First-principles data

GaNNb2 (P63/mmc), (11-20) slab, 7.8 Å thick by HSEsol (remark: doubtful: it includes the strain energy of another functional's geometry) => surface energy per unit area 2.18 J/m²
NiSe, film, in (110) orientation,, roughly 9 Å in thickness, outermost Se sites occupied by Te by PBEsol => work function φ 4.53 eV